[r2SCAN] Pb6Tl6CdK6 [R-3], (10-11) surface: specific surface energy = 0.20 J m⁻²